DFT results

BeCoRh2 (P4/mmm) was studied in DFT-r2SCAN, where its formation energy equals -0.30 eV per atom.
CCo (P-3m1) was studied in r2SCAN+rVV10, where its volume equals 9.5 Å³ per atom.